With r²SCAN, we obtain for the (021) surface of Lu2Zr2O7 (C2/m) a surface formation energy of 1.2 J/m².
Calculations on NaCa3Si8 (R-3m) with r²SCAN yield a modulus of elasticity in shear of 47 GPa and a tensile modulus of 112 GPa.
Calculations on a Pr5Si4(0001) slab (P6/mmm, #191) with r²SCAN yield a surface formation energy of 1.2 J/m².
Calculations on the (215) surface of TiV2Tc2 (P4/mmm) with r²SCAN yield a work function φ of 4.0 eV.
Calculations on ScNb3O6 (P6_322, #182) with a fit to the RPA's screening (on r2SCAN's bands) yield an inverse screening length μ of 1.41 Å⁻¹.
Calculations on HfZrO4 (I4_1/a, #88) with r²SCAN yield an E_f of -3.7 eV atom⁻¹.
With r²SCAN, we obtain for GdAl23TiSi5O48 (Pm, #6) a bulk modulus B_0 of 197 GPa.
Calculations on UZrC2 (R-3m, #166) with r²SCAN yield a magnetic moment per atom of 0.5 μ_B/atom.
Calculations on Mg16SnTe18 (P3, #143) with HSE yield a calculated band gap of 1.8 eV.
With r²SCAN, we obtain for BaSr5O6 (C2/m, #12) a magnetic moment per atom of 0.0 μ_B/atom.
With r²SCAN, we obtain for MgS2O7 (P1, #1) an E_f of -1.8 eV atom⁻¹.
Calculations on Rb2Ba6CuTa3Nb6O30 (P2/m, #10) with r²SCAN yield a bulk modulus B_0 of 85 GPa.